bixbyite indium oxide, Mg interstitial (Mg_i), q = +2
functional: r2SCAN meta-GGA
distance from Mg to O (the 3 nearest O): 2.08 Å
stretching force constant between Mg and O (the 3 nearest O): 2.1 eV/Å²
distance from Mg to O (the 4th to 6th nearest O): 2.21 Å
stretching force constant between Mg and O (the 4th to 6th nearest O): -0.3 eV/Å²
distance from Mg to In (the nearest In): 2.64 Å
stretching force constant between Mg and In (the nearest In): 5.9 eV/Å²

monoclinic hafnium oxide (P21/c), Mg substitutional on Hf (Mg_Hf), q = -2
functional: DFT (PBEsol)
distance from Mg to O (the 7th nearest O): 2.44 Å
stretching force constant between Mg and O (the 7th nearest O): -1.5 eV/Å²

indium gallium zinc oxide (ZnInGaO4) (R3m), Mg substitutional on In (Mg_In), modeled as ordered, charge state q = +1
functional: DFT (PBEsol)
distance from Mg to O (the 2 nearest O): 2.01 Å
stretching force constant between Mg and O (the 2 nearest O): 4.5 eV/Å²
distance from Mg to O (the 3rd to 4th nearest O): 2.10 Å
stretching force constant between Mg and O (the 3rd to 4th nearest O): 2.9 eV/Å²
distance from Mg to O (the 5th nearest O): 2.18 Å
stretching force constant between Mg and O (the 5th nearest O): 0.6 eV/Å²